## potassium mercury antimonide KHgSb (#194)
DFT-r2SCAN results
magnetization M: 0.00 Bohr magnetons per atom

## potassium magnesium aluminum fluoride KMgAlF6 (#74)
r2SCAN+rVV10 results
magnetization M: 0.00 Bohr magnetons per atom

## LiThGeH (#187)
DFT-r2SCAN results
magnetization M: 0.00 Bohr magnetons per atom

## barium thallium germanide BaTl3Ge (#107)
DFT-PBEsol results
magnetization M: 0.00 Bohr magnetons per atom

## Na-Tm-Hg-Pb compound Na3TmHg2Pb2 (#123)
DFT-r2SCAN results
remark: 4f moments left out
magnetization M: 0.00 Bohr magnetons per atom

## cobalt manganese oxide Co3MnO4 (#65)
r2SCAN+U results
magnetization M: 0.00 Bohr magnetons per atom

## thallium copper selenide Tl3Cu2Se3 (#156)
DFT-r2SCAN results
magnetization M: 0.00 Bohr magnetons per atom

## cesium barium fluoride Cs3BaF5 (#187)
DFT-r2SCAN results
magnetization M: 0.00 Bohr magnetons per atom

## cesium silver oxide CsAgO (#139)
DFT-r2SCAN results
magnetization M: 0.00 Bohr magnetons per atom

## Cd7Te6I2 (#115)
r2SCAN+rVV10 results
magnetization M: 0.00 Bohr magnetons per atom

## LiBaPt (P-6m2)
DFT-r2SCAN results
magnetization M: 0.00 Bohr magnetons per atom

## MgGa2As3H3Se (#36)
DFT-r2SCAN results
magnetization M: 0.00 Bohr magnetons per atom